{"compound": "B4PN3", "space_group": "P-43m", "method": "GGA-PBE", "conduction-band effective mass [mₑ]": 0.36}
{"compound": "ordered TiSi0.75Ge0.25", "space_group": "Fmmm", "system": "point defect Ta_Ti (site 2 of 2), 1 of 16 replaced", "method": "r²SCAN", "substitutional energy [eV]": 0.70}
{"compound": "W5Ge2Si8", "space_group": "I4mm", "system": "Nb substituting for W (site 5 of 5), 20% Nb", "method": "PW91", "mean density of states in a window of roughly ±0.4 eV centred on E_F [states/eV per atom]": 0.197}
{"compound": "GeO2 (germanium(IV) oxide)", "space_group": "P4_32_12", "system": "(001)-oriented surface, thickness t = 9.1 Å", "method": "DFT-LDA", "conduction band minimum below the vacuum level [eV]": 6.56}
{"compound": "In2GaAl3N6", "space_group": "P31m", "method": "r²SCAN", "bulk modulus [GPa]": 181}
{"compound": "(010) ordered Sc0.6Al0.4N surface", "space_group": "Immm", "system": "thickness t = 8.9 Å", "method": "MACE-MPA-0 (machine-learned potential)", "specific surface energy [J m⁻²]": 1.10}
{"compound": "TaWMo2", "space_group": "Fm-3m", "system": "(110) surface, 9.0 Å film", "method": "GGA-PBEsol", "remark": "doubtful", "mean density of states in a window of roughly ±0.2 eV centred on E_F [states/eV per atom]": 0.693}
{"compound": "MnP-type platinum monosilicide", "system": "point defect Zn_Pt, 1 of 16 replaced", "method": "SCAN", "mean density of states in a window of roughly ±0.4 eV centred on E_F [states/eV per atom]": 0.255}